Crystal, Space group, System, Theory, Remark, Isotropic ⁸⁷Sr hyperfine coupling a [MHz], Axial ⁸⁷Sr hyperfine coupling b (A∥ = a + 2b) [MHz]
hexagonal La2O3, P-3m1, "Hf on La's site next to Sr on La's site, charge +1, spin 1/2, about C1 symmetry, nucleus: Sr with 6 O at 2.41 to 2.76 Å, part of the defect, 5.46 Å from the atom with the most spin", DD-PBE0 on HSE06 geometries, "a lower, rearranged state exists; the isotropic part lacks core polarization", 0.13, -0.03
tetragonal SrTiO3, I4/mcm, "Al on Ti's site next to a vacancy of O, charge +2, spin 1/2, on the O site with 4 Sr and 2 Ti at a mean 2.49 Å, about C1 symmetry, nucleus: Sr with 11 O at 2.63 to 2.88 Å, 2.78 Å from the atom with the most spin, mean of 2 alike", HSE06, some of the distortion may be the host's own; the isotropic part lacks core polarization, 0.97, -0.34
polar orthorhombic hafnium dioxide, "Pca2₁, orthorhombic", "Sr–Sr defect pair (SrHf–SrHf), charge 0, spin 1, about C1 symmetry, nucleus: Sr with 8 O at 2.31 to 3.09 Å, part of the defect, 3.35 Å from the atom with the most spin", HSE06, the electron may be partly the host's own; the isotropic part lacks core polarization, 0.04, -0.03